DFT results

bilayer FeI2; r2SCAN+rVV10; W_sep 0.219 J/m2; shear-mode force constant per unit area 9.5 GPa/nm; z_min(upper-layer nuclei) − z_max(lower-layer nuclei) 3.552 Å
orthorhombic PtGe2 (110) on cubic InP (110); r2SCAN+rVV10 (remark: this method failed a lab check: work of separation); ideal work of separation 0.87 J/m2
tetragonal CuAl2 (211)/cubic RbCaF3 (110); r2SCAN+rVV10 with HSE06 band edges (remark: this method failed a lab check: a barrier's change between two metals on one substrate); φ_Bn 2.06 eV; φ_Bp 6.66 eV
monoclinic Ba2ZnO3 (001)/cubic AlP (110) junction; r2SCAN+rVV10 with HSE06 band edges; E_v(film) - E_v(substrate) -1.18 eV; E_c(film) - E_c(substrate) 1.02 eV
monoclinic Y2SiO5 (10-1) on tetragonal ZnF2 (110); r2SCAN+rVV10; ideal work of separation 1.20 J/m2; minimum atom–atom distance between film and substrate 1.92 Å; potential step due to the interface dipole -1.18 eV
Pmn21 TaIrTe4(001) on P-4m2 CdZnTe2(100) [zincblende (110)]; r2SCAN+rVV10; minimum atom–atom distance between film and substrate 3.30 Å; potential step due to the interface dipole -0.16 eV
AlGaAs (6.25% Al)/AlAsSb (6.25% Sb) heterojunction on a (001) GaAs substrate; HSE06+SOC; E_c(second layer) - E_c(first layer) 0.024 eV; E_v(first layer) - E_v(second layer) 0.381 eV; theoretical band gap E_g of the first layer 1.373 eV; theoretical band gap E_g of the second layer 1.778 eV
orthorhombic PtF4 (100) on cubic AlP (110); r2SCAN+rVV10; ideal work of separation 3.21 J/m2; minimum atom–atom distance between film and substrate 1.62 Å; potential step due to the interface dipole 4.32 eV
α-Ti3SiC2 (0001)/cuprite Cu2O (111); r2SCAN+rVV10 with HSE06 band edges (remark: this method failed a lab check: a barrier's change between two metals on one substrate); φ_Bn 0.62 eV; φ_Bp 1.33 eV
tetragonal InGaP2 (100) [zincblende (110)] on orthorhombic Sr2In2O5 (100); r2SCAN+rVV10; minimum atom–atom distance between film and substrate 2.07 Å
tetragonal InGaP2 (112) [zincblende (110)]/tetragonal AgInS2 (110) junction, fit 2; HSE06 hybrid DFT (remark: not checked against measurements); E_v(film) - E_v(substrate) 0.46 eV; E_c(film) - E_c(substrate) 0.80 eV
GaSb/Zn0.0625Cd0.9375Se on GaSb(110); HSE06+SOC; E_v(first layer) - E_v(second layer) 1.476 eV; theoretical band gap E_g of the first layer 0.593 eV; theoretical band gap E_g of the second layer 1.394 eV
GaN (0001) covered by Al; r2SCAN with HSE06 band edges (remark: this method failed its lab check); φ_Bn 0.12 eV; φ_Bp 3.04 eV [experiment: Al on GaN: Schottky barrier for electrons 0.8 eV (n-type, chemically cleaned, air-exposed, SXPS), Schottky barrier for holes 2.5 eV (chemically cleaned, air-exposed surface, SXPS)]
Cmcm ZrSi2(021) on Cmc21 BaMgF4(010); r2SCAN+rVV10 (remark: this method failed a lab check: work of separation); ideal work of separation 0.33 J/m2
O-terminated diamond (110) covered by CuS2; r2SCAN with HSE06 band edges (remark: this method failed its lab check); φ_Bn 1.99 eV; φ_Bp 3.31 eV
film of crystalline NbRh on a-HfO2, with 7 interfacial O atoms per nm²; r2SCAN with HSE06 band edges (remark: a learned potential made the glass; doubtful); φ_Bp 3.446 eV